1. rutile TiO2, v_{Ti}, total magnetization (μB): 2 for q = 0, 1 for q = -1: HISS + one-dimensional multiphonon theory with HSE06 coupling (remark: one charge is never the lowest (negative U); one vibration describes it poorly; depends on the cell's size; the host also self-traps holes; other routes probably dominate; such values missed their lab check badly, and real capture can be far faster) direct multiphonon-emission cross section for valence-band hole capture at 300 K, q = -1 1e-14 cm²
2. wurtzite GaN (space group P63mc), Fe on Ga's site next to interstitial F, net spin 3 μB at charge +1 and 4 μB at charge 0, in a metastable form at charge 0: HISS + one-dimensional multiphonon theory with HSE06 coupling (remark: the same atoms are lower as another defect; may be a broken-symmetry spin state; the pair isn't bound at some charges; such values missed their lab check badly, and real capture can be far faster) direct multiphonon-emission cross section for valence-band hole capture at 300 K, q = 0 4.6e-15 cm²